Calculated properties

Calculations on Ir3In2S2 (R-3m) with r2SCAN yield an interband ε_2 at 0.5 eV of 11, an interband ε_2 at 0.75 eV of 4.9, an interband ε_2 at 1 eV of 5.3, an interband ε_2 at 1.25 eV of 14, an interband ε_2 at 1.5 eV of 23 and an interband ε_2 at 2 eV of 20. With r2SCAN, we obtain for Cu4Ni4Sr3 (I-43m) a modulus of the nickel nuclear quadrupole coupling e²Qq/h of 6.02 MHz, a maximum nickel nuclear quadrupole resonance (NQR) frequency of 3.01 MHz, a V_zz(Cu) of -5.33 ×10²¹ V/m², a quadrupole asymmetry parameter for copper of 0.00, a modulus of the copper nuclear quadrupole coupling e²Qq/h of 28.3 MHz and a maximum copper nuclear quadrupole resonance (NQR) frequency of 14.2 MHz.